silicon (100)-(2×1) with a single hydrogen on each dimer atom, etch step (*Ge)2(*SiH)SiF + HF(g) + H2O(g) → (*Ge)2SiF2 + *SiH2 + H2O(g) (HF breaking the Si-Si dimer bond, with H2O as the proton's relay; Ge in place of two of the site's Si neighbours), lateral cell area of 1.18 nm²
functional: r2SCAN+rVV10
d(Si–F) of the new bond in the product: 1.59 angstrom
d(Si–H) of the new bond in the product: 1.48 angstrom

amorphous SiO$_{2}$ surface with an OH density of 4.1 nm⁻², etch step (*O)3Si(OH) + HF(g) + NH3(g) → (*O)2SiF(OH) + *OH + NH3(g) (HF breaking the Si-O back bond, with NH3 as the proton's relay), initial first coordination shell of one Si: four O neighbors at 1.59, 1.61, 1.64, 1.65 Å, in-plane cell area 1.45 nm²
functional: r2SCAN+rVV10
remark: one patch of a glass that a learned potential made; one site of one small amorphous model; the surface is metastable, as it has a lower form
d(Si–F) of the new bond in the product: 1.59 angstrom
d(O–H) of the new bond in the product: 0.97 angstrom

Si$_{3}$N$_{4}$(0001) (β phase) covered by NH$_{2}$ at 6.0 per nm² and NH at 6.0 per nm², etch step (*N)2(*NH)Si(NH2) + SF4(g) → (*N)2(*NH)SiF + SF3(NH2)(g) (SF4 replacing NH2), lateral cell area of 1.50 nm²
functional: r2SCAN+rVV10
d(Si–F) of the new bond in the product: 1.61 angstrom